When HfGe2SiO8 (Pmmm) (uniaxial [001] strain of +1.5%, laterally clamped) is calculated with DFT-PBEsol, the mean nearest-neighbour distance is 1.883 angstrom, the shortest O–neighbor distance in the first coordination shell is 1.836 angstrom and the longest O–X distance (X = first-shell neighbor) is 2.053 angstrom. We ran DFT-r2SCAN on K2CuSb (Cmcm) (ε_biax = +2% in the (001) plane, all other strains zero) and found that its mean nearest-neighbour distance is 3.051 angstrom, its shortest Sb–neighbor distance in the first coordination shell is 2.510 angstrom and its longest Sb–X distance (X = first-shell neighbor) is 2.510 angstrom. When Mg6SeTe5 (P3m1) (+1.8% shear strain between [1-100] and [0001]) is calculated with DFT-PBE, the mean nearest-neighbour distance is 2.753 angstrom, the shortest Mg–neighbor distance in the first coordination shell is 2.588 angstrom and the longest Mg–X distance (X = first-shell neighbor) is 2.824 angstrom. When rock-salt TiN (Fm-3m) (+5.4% [110]/[001] shear strain) is calculated with DFT-PBE, the mean nearest-neighbour distance is 2.125 angstrom, the shortest N–neighbor distance in the first coordination shell is 2.125 angstrom and the longest N–X distance (X = first-shell neighbor) is 2.125 angstrom. When InGaAsBi (Cm) (in the unit cell of InGaAsSb) is calculated with DFT-PBEsol, the mean nearest-neighbour distance is 2.552 angstrom and the average nearest-neighbor distance at the 4-coordinate Bi site is 2.757 angstrom. We ran DFT-PBEsol on Sn2GePb (Pmm2) (+3.6% [010]/[001] shear strain) and found that its mean nearest-neighbour distance is 2.735 angstrom, its shortest Sn–neighbor distance in the first coordination shell is 2.696 angstrom and its longest Sn–X distance (X = first-shell neighbor) is 2.876 angstrom. When an atomically thin sheet of Sb2O3 is calculated with DFT-PBEsol, the mean nearest-neighbour distance is 2.041 angstrom, the thickness d from the bottommost to the topmost atom is 2.751 angstrom, the lattice parameter along the a axis is 3.405 angstrom, the b lattice parameter is 9.361 angstrom and the average first-shell bond length around the O site is 2.094 angstrom. We ran DFT-PBE on zinc-blende InAs (F-43m) (+2% biaxial strain in the (001) plane, other dimensions held) and found that its mean nearest-neighbour distance is 2.709 angstrom, its shortest In–neighbor distance in the first coordination shell is 2.709 angstrom and its longest In–X distance (X = first-shell neighbor) is 2.709 angstrom. When GeWO5 (Pmn2_1) (in the unit cell of SnWO5) is calculated with DFT-PBE, the mean nearest-neighbour distance is 1.902 angstrom and the average nearest-neighbor distance at the 5-coordinate Ge site is 2.010 angstrom. When In5ScN6 (P31m) (in the unit cell of In5AlN6) is calculated with DFT-r2SCAN, the mean nearest-neighbour distance is 2.100 angstrom and the average nearest-neighbor distance at the 4-coordinate Sc site is 2.070 angstrom. When HfZrO4 (P-4m2) (uniaxial [110] strain of +3%, laterally clamped) is calculated with DFT-PBEsol, the mean nearest-neighbour distance is 2.079 angstrom, the shortest Zr–neighbor distance in the first coordination shell is 2.084 angstrom and the longest Zr–X distance (X = first-shell neighbor) is 2.084 angstrom. When zinc-blende GaSb (F-43m) (ε_biax = -4.5% in the (111) plane, all other strains zero) is calculated with DFT-PBE, the mean nearest-neighbour distance is 2.602 angstrom, the shortest Ga–neighbor distance in the first coordination shell is 2.602 angstrom and the longest Ga–X distance (X = first-shell neighbor) is 2.639 angstrom.